Computed values

We ran hybrid DFT (HSE06) on BaSrAg2Zn2 in P-3m1, trigonal and found that its minimum optical phonon frequency ω_min at the Γ point (imaginary modes negative) is 58.48 cm⁻¹.
We ran DFT (PBEsol) on NbNiCuAl in P-6m2 and found that its E_form is -0.29 eV per atom.
When CaBiS2Br in C2/m (+3% biaxial strain in the (010) plane) is calculated with DFT (r2SCAN), the minimum optical phonon frequency ω_min at the Γ point (imaginary modes negative) is 31.94 cm⁻¹, the ε∞ (isotropic average) is 5.310 and the long-wavelength refractive index n∞ averaged over polarisation directions is 2.304.
We ran SevenNet-l3i5 (machine-learned potential) on HfNbSnC in P-3m1 and found that its elastic modulus C44 is 46.35 GPa, its isotropic Poisson ratio (VRH) is 0.342, its speed of sound (longitudinal, polycrystalline) is 4.535 km s⁻¹, its polycrystalline transverse sound velocity is 2.222 km s⁻¹ and its Debye temperature from elastic constants is 289.7 K.
When Sc6Ga2N in Fm-3m, cubic (+1% biaxial strain in the (001) plane) is calculated with hybrid DFT (HSE06), the calculated band gap is 0.00 eV.
We ran DFT (r2SCAN) on ScIn3 in I4/mmm, tetragonal and found that its basal-plane resistivity scaling figure of merit (ρ0λ) is 11.95 10⁻¹⁶ Ω m² and its ρλ figure of merit for c-axis transport is 9.520 10⁻¹⁶ Ω m².
When LuMoO4I in C2/m, monoclinic is calculated with B3LYP, the B0 is 67 GPa.
We ran hybrid DFT (HSE06) on NiAs-type barium oxide in P6_3/mmc, hexagonal (-1% biaxial strain in the (11-20) plane) and found that its strain perpendicular to the (11-20) plane is 0.887 %.